crystal & system & theory & average volume per cation [Å3] \\
\hline
rock-salt phase of GaN containing 12.5 at.% Mg (cation basis) with a compensating N-site vacancy fraction of 4.17% & 0 GPa, Ga$_{42}$Mg$_{6}$N$_{46}$ quasirandom supercell, single configuration & r2SCAN+rVV10 & 19.04 \\